* trigonal Ta<sub>2</sub>Mo<sub>2</sub>Se<sub>5</sub>Te<sub>3</sub> in P3m1: PBE+D3(BJ) (remark: doubtful) DOS within ~0.4 eV of E<sub>F</sub> 0.422 states/eV per atom, spin polarisation of the electronic states near the Fermi level -4.76 %, highest spin moment of any atom 0.274 μ_B